Calculated properties

[PBEsol on HSE06 geometries] GaN, phosphorus atom occupying a nitrogen lattice site adjacent to a phosphorus atom occupying a nitrogen lattice site (P_N–P_N), charge +1, spin 1/2, about Cs symmetry, nucleus: Ga with 3 N at 1.92 to 1.93 Å and 1 P at 2.23 Å, 2.23 Å from the atom with the most spin, mean of 2 alike (remark: this charge is never the stable one; the isotropic part lacks core polarization): ⁶⁹Ga isotropic hyperfine coupling = -20.6 MHz, axial hyperfine coupling constant b of ⁶⁹Ga (with A∥ = a + 2b) = -1.13 MHz
[PBEsol on HSE06 geometries] beta-Ga2O3 (C2/m, monoclinic), zinc atom occupying a gallium lattice site adjacent to a magnesium atom occupying a gallium lattice site (Zn_Ga–Mg_Ga), charge 0, spin 1, on the Ga site with 4 O at a mean 1.84 Å and the Ga site with 6 O at a mean 2.00 Å, about C1 symmetry, nucleus: Ga with 4 O at 1.81 to 1.90 Å, 4.81 Å from the atom with the most spin (remark: the ground state is unsure; the isotropic part lacks core polarization): ⁶⁹Ga isotropic hyperfine coupling = -28.2 MHz, axial hyperfine coupling constant b of ⁶⁹Ga (with A∥ = a + 2b) = -0.56 MHz